Calculated properties

| Crystal | Space group | System | Method | Remark | Result |
|---|---|---|---|---|---|
| Ir4LaB4 | #86 | (001) face, 4.0 Å film | r²SCAN+SOC | doubtful: it includes the strain energy of another functional's geometry | surface energy 2.03 J m-2 |
| iron(II) niobate | #12 | (001) face, 17.9 Å film | DFT (PBEsol) | - | net magnetization 0.44 Bohr magnetons per atom |
| Al3Pd2Sc3Si | #157 | - | r²SCAN-L | - | density of states within about 0.4 eV of the Fermi energy 0.479 states/eV per atom |
| InB4N4P | #160 | arsenic-for-phosphorus substitution, 25% As | r²SCAN+SOC | - | density of states within about 0.4 eV of the Fermi energy 0.127 states/eV per atom |
| Al2SrH2 | #164 | (11-20) face, 6.8 Å film | DFT (PBEsol) | - | surface energy 1.14 J m-2 |
| Fe3CaO4 | #221 | - | DFT (PBEsol) | - | atomic volume 10.5 Å3/atom |
| Zn7CdSeTe7 | #6 | neutral zinc-on-tellurium antisite defect (site 6 of 7), 32-atom cell, from the pure elements | optB88-vdW | doubtful: it includes the strain energy of another functional's geometry | formation enthalpy 2.36 eV |
| Nb5MoN6 | P-31m | - | PET-MAD-S 1.6 (machine-learned potential) | - | VRH shear modulus G 208.1 GPa; Young's modulus E in the Hill approximation 503.4 GPa; ω_max(Γ) of the simulation cell 550.0 1/cm; enthalpy of mixing ΔH_mix from the P63/mmc end members MoN and NbN -12.67 meV per atom; Voigt-Reuss-Hill Poisson ratio ν_VRH 0.209; polycrystalline longitudinal elastic wave velocity v_l 8.253 km/s |